Q: What does PBE+D3(BJ) give for the Li$_4$CdP$_2$ (11$\bar{2}$0) surface (R$\bar{3}$m) (d$_{slab}$ = 8.7 Å)?
A: The electron affinity (EA) is 3.2 eV.

Task: estimate the DFT (PBEsol) result for the (010) surface of TiO2-II (Pbcn) (8.4 Å film).
Answer: electron affinity (EA) 4.5 eV
When TiO2 (rutile, P42/mnm) is measured, the electron affinity is 3.9 eV (approximate).

Task: estimate the DFT (PBEsol) result for the (11-20) surface of InAlN2 (R3m) (9.9 Å film).
Answer: electron affinity (EA) 4.4 eV

Task: estimate the HSE06@PBE result for an ultrathin sheet of PbSnI$_4$ (P2/m) (3-layer slab).
Answer: electron affinity (EA) 3.6 eV